First-principles data

formula & symmetry & theory & result \\
\hline
monoclinic FO₂RbS & #11 & DFT (r2SCAN) & average electron effective mass 1.90 m_0 \\
W3Al & Pm-3n & DFT (r2SCAN) & C11 543 GPa; C12 130 GPa; C44 128 GPa \\